DFT results

orthorhombic Mg$_2$AgAuO$_4$ (No. 65) by r2SCAN => formation energy -1.53 eV per atom
rhombohedral TiAlBr$_6$ (No. 148) by PBEsol => formation energy -1.21 eV per atom
monoclinic Au$_2$SiTe$_3$ (No. 8) by PBEsol => formation energy 0.07 eV per atom
RuBC (P21/m) by RPA@r²SCAN => formation energy 0.39 eV per atom
cubic NbNi$_7$ (No. 225) by RPA@PBEsol (remark: doubtful: it includes the strain energy of another functional's geometry) => formation energy -0.05 eV per atom
Hg2InGa4 (C2/m) by vdW-DF3-opt1 (remark: doubtful: it includes the strain energy of another functional's geometry) => formation energy 0.04 eV per atom
rhombohedral MgPb$_4$Se$_5$ (No. 166) by MACE-MPA-0 (machine-learned potential) => formation energy -0.68 eV per atom
trigonal InCdTiCl$_6$ (No. 149) by optB86b-vdW (remark: doubtful: it includes the strain energy of another functional's geometry) => formation energy -1.41 eV per atom
Ta3W4 (I4/mmm) by mBEEF (remark: doubtful: it includes the strain energy of another functional's geometry) => formation energy -0.10 eV per atom
monoclinic Zr$_3$VMoC$_5$ (No. 8) by HSE06 => formation energy -0.60 eV per atom
Ni3Sb (Pm-3m) by PET-OMat-S (machine-learned potential) => formation energy -0.13 eV per atom; vs experiment: Ni3Sb (δ, Pmmn): formation enthalpy -75.3 kJ/mol
tetragonal LaIr$_2$Ga$_2$ (No. 129) by r2SCAN => formation energy -0.82 eV per atom